DFT results

Formula, Symmetry, System, Method, Result
wurtzite cadmium sulfide, -, interstitial W atom, r2SCAN+rVV10, W–S nearest-neighbour bond length for charge +3 2.56 Å; W–S nearest-neighbour bond length for charge +2 2.54 Å; W–S nearest-neighbour bond length for charge +1 2.35 Å
1T-HfS2, P-3m1, interstitial W, HSE06, W–S nearest-neighbour bond length for charge +4 2.44 Å; W–S nearest-neighbour bond length for charge +3 2.48 Å; W–S nearest-neighbour bond length for charge +2 2.49 Å; W–S nearest-neighbour bond length for charge +1 2.49 Å